First-principles data

According to DFT-r2SCAN, AgIn$_2$PSe$_2$ [I$\bar{4}$m2] (+0.5% isotropic strain within the (001) plane) has a minimum optical phonon frequency ω$_{min}$ at the Γ point (imaginary modes negative) of 30.30 1/cm.

According to DFT-PBEsol, Hf$_2$V$_2$C$_3$N [Pmmm] (keeping the Hf$_2$Ta$_2$C$_3$N lattice) has an electronic DOS in a window of about ±0.2 eV centered on the Fermi energy of 0.423 states/eV per atom.

At the DFT-r2SCAN level, SrCuSn$_2$Si [I4mm] shows a ρ of 6.018 g/cm^3, a ⟨d$_{NN}$⟩ of 2.700 Å, an a-axis length of 4.687 Å, a cell length c of 10.47 Å and an average Cu-site bond length (first coordination sphere) of 2.326 Å.

At the optPBE-vdW level, WSeTe [C2/m] shows a mean atomic volume of 25.1 Å³/atom.

According to DFT-PBEsol, Ti$_2$V [P$\bar{3}$m1] has a bulk elastic modulus of 135 GPa.

According to DFT-r2SCAN, Ta$_3$TiN$_2$ [P3m1] has a formation energy from the elements of -1.09 eV/atom.

According to PET-OMAD-S (machine-learned potential), Mg3STe2 [P-3m1] has a bulk elastic modulus of 56 GPa.

According to OFR2, TaRh2Ni [P4/mmm] (remark: doubtful: it includes the strain energy of another functional's geometry) has a formation energy from the elements of -0.52 eV/atom.

At the DFT-PBEsol level, ordered TiPdNiIn$_{0.5}$Al$_{0.5}$ [P$\bar{4}$m2] shows a minimum optical phonon frequency ω$_{min}$ at the Γ point (imaginary modes negative) of 73.24 1/cm.

According to SOGGA, CoPd$_3$ [P4/mmm] (-1% isotropic strain within the (001) plane) has an electronic DOS in a window of about ±0.2 eV centered on the Fermi energy of 0.996 states/eV per atom, a spin polarization around the Fermi energy of -49.51 %, a largest single-site spin moment (m$_{max}$) of 2.000 μB, a strain energy of 1.806 meV per atom and a mean in-plane stress (negative in compression) of -2.347 GPa. As measured, unstrained CoPd3 (phase not stated) has an ordered moment of 2 μB (for Co, neutron diffraction).

According to r2SCAN+D3(BJ), Sc$_3$BrCl$_2$I$_6$ [Cm] has a mean atomic volume of 42.1 Å³/atom.

At the DFT-HSE06 level, ScCo$_2$Sn [Fm$\bar{3}$m] (-1.5% isotropic strain within the (001) plane) shows a magnetization M of 0.75 Bohr magnetons per atom. When unstrained ScCo2Sn (Fm-3m) is measured, the saturation moment per atom is 0.255 μB (at 4.2 or 5 K).

According to SCAN, BaSrAgBi [F-43m] (+4.5% biaxial strain in the (111) plane, other dimensions held) has a calculated min. direct gap of 0.450 eV.

According to DFT-HSE06, ordered AgBTeS$_{0.5}$Se$_{0.5}$ [C2] has a mean atomic volume of 20.6 Å³/atom.

At the DFT-PBEsol level, Hf2GaN [R3m] shows a ρ$_{0λ}$ averaged over transport directions of 16.07 10⁻¹⁶ Ω m², a ρλ perpendicular to the c-axis of 13.89 10⁻¹⁶ Ω m², a ρ × λ parallel to the c axis of 23.46 10⁻¹⁶ Ω m², a ν$_{VRH}$ of 0.236, a polycrystalline P-wave velocity of 5.065 km s⁻¹ and a polycrystalline transverse sound velocity of 2.978 km s⁻¹.

At the PET-OMat-S (machine-learned potential) level, Zr2TiCo6Sn3 [Immm] shows a mean atomic volume of 15.1 Å³/atom.

At the DFT-PBEsol level, ordered GaP$_{0.25}$As$_{0.25}$Sb$_{0.5}$ [Pmm2] shows a minimum optical phonon frequency ω$_{min}$ at the Γ point (imaginary modes negative) of 45.58 1/cm, a lattice thermal conductivity (κ$_{xx}$ + κ$_{yy}$ + κ$_{zz}$)/3 at 300 K of 14.76 W/(m·K) and a κ$_l$,avg (300 K, no isotope scattering) of 15.01 W/(m·K).

At the MACE-MPA-0 (machine-learned potential) level, Rb$_2$CdBr$_4$ [I4/mmm] (keeping the Rb$_2$CrBr$_4$ lattice) (remark: without LO-TO splitting) shows a highest-frequency Γ mode without LO–TO splitting of 188 1/cm.

According to DFT-HSE06, Y$_5$P [C2/m] has a calculated band gap E$_g$ of 0.00 eV.

At the DFT-r2SCAN level, ZrGe [Cmcm] (-1.5% biaxial strain in the (001) plane) shows an a-axis length of 3.772 Å, a cell parameter along the b axis of 9.992 Å, a cell length c of 3.917 Å, a ρ of 7.372 g/cm^3, a ⟨d$_{NN}$⟩ of 2.666 Å and a minimum first-shell distance around Zr of 2.702 Å.

According to r2SCAN+SOC, BaMg$_2$AgAu [I4mm] has a formation energy from the elements of -0.44 eV/atom.

According to DFT-PBEsol, Cu$_2$Si [P$\bar{6}$2m] has an intrinsic resistivity at 300 K of 15.5 μΩ-cm.

At the DFT-r2SCAN level, NbVN$_2$ [P3m1] (keeping the NbAlN$_2$ lattice) shows an electronic DOS in a window of about ±0.2 eV centered on the Fermi energy of 0.587 states/eV per atom, a mean magnitude of the group velocity on the Fermi surface of 2.821 10⁵ m/s, a polarization-averaged intraband plasma energy of 3.482 eV, an in-plane Drude plasma frequency of 3.258 eV, a bare c-axis plasma frequency ω$_p$,c of 3.891 eV and a ρ$_{0λ}$ averaged over transport directions of 14.57 10⁻¹⁶ Ω m².

At the PET-OMat-S (machine-learned potential) level, Mg$_4$Co$_3$PtSb$_4$ [P$\bar{4}$3m] shows a polycrystalline transverse sound velocity of 2.382 km s⁻¹ and an elastic Debye temperature θ$_D$ of 295.4 K.

According to PET-OMAD-S (machine-learned potential), InAl$_2$P$_3$ [Imm2] (at p = 2 GPa) has a mean atomic volume of 21.4 Å³/atom.

According to SevenNet-l3i5 (machine-learned potential), AgZnAsS$_4$ [I$\bar{4}$] has a mean atomic volume of 22.4 Å³/atom.

According to DFT-PBEsol, HfCuAl2 [P4/mmm] has an elastic Debye temperature θ$_D$ of 419.7 K.

At the r2SCAN+SOC level, TiW2Ru5Al2 [P4/mmm] shows an electronic DOS in a window of about ±0.2 eV centered on the Fermi energy of 0.571 states/eV per atom.

At the DFT-r2SCAN level, D022 NbAl3 [I4/mmm] (-1.5% uniaxial strain along [100]) shows a cell length c of 8.593 Å, a ρ of 4.615 g/cm^3, a ⟨d$_{NN}$⟩ of 2.698 Å, a minimum first-shell distance around Nb of 2.698 Å, a first-shell Nb bond distance (max.) of 2.888 Å and an average lateral strain of 0.361 %. Experiment gives unstrained NbAl3 (D022, I4/mmm) a = 3.844, c = 8.605 Å. Experiment gives unstrained NbAl3 (DO22, I4/mmm) a density of 4.5 g/cm³ (approximate).

At the rVV10 level, Ge$_3$S$_4$Se$_2$ [P3m1] shows a formation energy from the elements of -0.21 eV/atom.

At the DFT-r2SCAN level, HgN$_2$ [C2/m] shows an effective mass of electrons of 0.20 m_0.

At the PET-OMat-S+D3(BJ) (machine-learned potential) level, CdAl2SeTe3 [P1] shows a mean atomic volume of 30.1 Å³/atom.